Calculated properties

crystal & system & method & remark & result \\
\hline
gaseous ZnCl2(NH3) & name: amminedichlorozinc & binary-encounter-Bethe (BEB) theory on Hartree-Fock orbitals with an ωB97M-V threshold & this method missed its lab check & peak total electron-impact ionisation cross-section 12.1 Å² \\
gaseous IrCl3 & name: iridium trichloride & binary-encounter-Bethe (BEB) theory on G0W0 levels//ωB97X-D3(BJ) & not checked against measurements & peak total electron-impact ionisation cross-section 16.2 Å²; electron energy at the peak of the ionisation cross section 70 eV \\
gaseous MgCp(NHMe) & name: (cyclopentadienyl)(methylamido)magnesium & binary-encounter-Bethe (BEB) theory on Hartree-Fock orbitals with an ωB97M-V threshold & this method missed its lab check & peak total electron-impact ionisation cross-section 19.0 Å² \\
gaseous Ta(CF3)Cl4 & name: tetrachloro(trifluoromethyl)tantalum & binary-encounter-Bethe (BEB) theory on G0W0 levels//ωB97X-D3(BJ) & not checked against measurements & peak total electron-impact ionisation cross-section 21.7 Å²; electron energy at the peak of the ionisation cross section 82 eV \\
gaseous TeMePh & name: methyl(phenyl)tellurium & binary-encounter-Bethe (BEB) theory on G0W0 levels//ωB97X-D3(BJ) & this method missed its lab check & peak total electron-impact ionisation cross-section 23.2 Å² \\
gaseous Co(C2Me2)(CO)2(NO) & name: (2-butyne)dicarbonyl(nitrosyl)cobalt & binary-encounter-Bethe (BEB) theory on Hartree-Fock orbitals with an ωB97M-V threshold & not checked against measurements; its ionization threshold is unsure; spin-contaminated & peak total electron-impact ionisation cross-section 19.4 Å²; electron energy at the peak of the ionisation cross section 96 eV \\
gaseous Si(CF3)Cl3 & name: trichloro(trifluoromethyl)silane & binary-encounter-Bethe (BEB) theory on G0W0 levels//ωB97X-D3(BJ) & this method missed its lab check & peak total electron-impact ionisation cross-section 16.4 Å² \\
gaseous CHClBr & name: bromochloromethyl radical & binary-encounter-Bethe (BEB) theory on Hartree-Fock orbitals with an ωB97M-V threshold & this method missed its lab check & peak total electron-impact ionisation cross-section 9.16 Å² \\